Calculated properties

With r2SCAN+D3(BJ), we obtain for F substituting for O (site 1 of 3) in LiBa5Nb4O15 (space group R-3m) (1 in 15) a density of electronic states g(E) within roughly 0.4 eV on either side of the Fermi level of 0.200 states/eV per atom. Calculations on Ti replacing Al (TiAl) in iron monoaluminide (space group Pm-3m) (1 in 16) with r²SCAN (remark: doubtful) yield a density of electronic states g(E) within roughly 0.4 eV on either side of the Fermi level of 0.564 states/eV per atom, a spin polarisation in the vicinity of the Fermi level of -34.61 %, a net spin magnetisation per cell of 10.68 μB and a largest on-site spin moment of 2.020 μB. With r²SCAN, we obtain for the (110) surface of LaHfRh2 (space group P4/mmm) (4.6 Å film) a mean NN distance of 2.696 Å, a slab thickness between the outermost nuclei of 2.790 Å and a shortest nearest-neighbor distance of 2.556 Å. Calculations on Er replacing Hf (ErHf) in hafnium diboride (space group P-3m1) (1 in 18) with r²SCAN (remark: doubtful: the cell isn't fully relaxed) yield a density of electronic states g(E) within roughly 0.4 eV on either side of the Fermi level of 0.070 states/eV per atom, a spin polarisation in the vicinity of the Fermi level of -3.65 %, a net spin magnetisation per cell of 2.993 μB and a largest on-site spin moment of 2.986 μB. With HSE12, we obtain for Fe3Al2B2 (space group Cmmm) a density of electronic states g(E) within roughly 0.2 eV on either side of the Fermi level of 0.201 states/eV per atom, a spin polarisation in the vicinity of the Fermi level of -33.15 % and a largest on-site spin moment of 2.171 μB. Calculations on a neutral Zr vacancy defect (VZr) (site 4 of 4) in HfZr4Nb2N7 (space group Cm) (42-atom cell) with GGA-PBEsol yield a density of electronic states g(E) within roughly 0.4 eV on either side of the Fermi level of 0.325 states/eV per atom. With TASK, we obtain for the (001) facet of MgNb2S4 (space group Pnnm) (5.0 Å film) an electron affinity χ of 4.21 eV. With HSE, we obtain for P replacing Te (PTe) (site 4 of 5) in Ge6STe5 (space group P1) (1 in 10) a theoretical maximum gap around the Fermi energy of 0.224 eV and a theoretical gap between the highest occupied and lowest unoccupied levels of 0.000 eV. Calculations on a film, in (11-20) orientation, of FrCrSe2 (about 8 Å thick (on the ordered crystal's own axes), with Cs for the outermost Fr) with HISS yield an electron affinity χ of 2.61 eV. With GGA-PBEsol, we obtain for the (010) facet of Ga5NPAs3 (space group Cm) (3.8 Å film) an ionization energy of 5.54 eV. Calculations on HfRhAs (space group Pnma) with PET-OMAD-S (machine-learned potential) yield a B_0 of 185 GPa. Calculations on Mg4Ni3Cu (space group C2/m) with r²SCAN yield an a-axis lattice constant of 7.463 Å, a cell parameter along the b axis of 4.291 Å, a unit cell dimension c of 7.466 Å, a density of 4.974 g/cc, a mean NN distance of 2.609 Å and an average distance from Ni to its 8 nearest neighbors of 2.629 Å. With GGA-PBEsol, we obtain for ordered Hg0.6Zn0.4Te (space group Imm2) (remark: without LO-TO splitting) a maximum zone-center phonon frequency (no LO-TO splitting) of 178 cm^-1. With HSE, we obtain for the (11-20) surface of Sc2CS (space group P63/mmc) (3.4 Å film) a theoretical lowest direct band-gap energy E_dir of 2.224 eV. With HSE, we obtain for a neutral Zn vacancy defect (VZn) in MgCd2ZnSe4 (space group P-42m) (32-atom cell) a theoretical maximum gap around the Fermi energy of 2.114 eV and a theoretical gap between the highest occupied and lowest unoccupied levels of 0.000 eV. With SOGGA, we obtain for In substituting for Al (next to 4 N) in Al5N4As (space group Cm) (1 in 15) a density of electronic states g(E) within roughly 0.4 eV on either side of the Fermi level of 0.090 states/eV per atom.